Calculated properties

r2SCAN+rVV10 predicts that AgFeSe2 [Pna2_1] has an E_f of -0.3 eV atom⁻¹.